## PbNiRhMn in F-43m, cubic
PET-OMat-S (machine-learned potential) results
formation energy: 0.06 eV/atom

## Pb3GeO5 in I4/mcm, tetragonal
WC results
remark: doubtful: it includes the strain energy of another functional's geometry
formation energy: -1.26 eV/atom

## ReSSe in P-6m2, hexagonal
PBE+D3(BJ) results
formation energy: -0.23 eV/atom

## TaHfSi2 in Cmmm, orthorhombic
DFT (PBEsol) results
remark: doubtful: it includes the strain energy of another functional's geometry
formation energy: -0.39 eV/atom

## Ni2BaAs2 in C2/m, monoclinic
DFT-LDA results
formation energy: -0.70 eV/atom

## L12 Fe3Ni in Pm-3m
SevenNet-0 (machine-learned potential) results
formation energy: -0.05 eV/atom

## Ta5WN6 in Cm
r2SCAN meta-GGA results
formation energy: -1.12 eV/atom

## MnAg2O2F in P-3m1, trigonal
PBE+U results
formation energy: -1.25 eV/atom

## Ag3Co in Imm2
MACE-MPA-0 (machine-learned potential) results
formation energy: 0.31 eV/atom

## TaNaN2 in R-3m, rhombohedral
DFT (PBE) results
formation energy: -0.67 eV/atom

## tin monoxide in Cmce, orthorhombic
rVV10 results
formation energy: -1.32 eV/atom
measured: SnO (romarchite, P4/nmm): formation enthalpy = -285.8 kJ/mol

## LiInMn4O10 in Pm
PBE+U results
formation energy: -1.64 eV/atom